When Ge3Si6C (space group Cm) is calculated with GFN1-xTB (tight binding), the bulk modulus B is 89 GPa.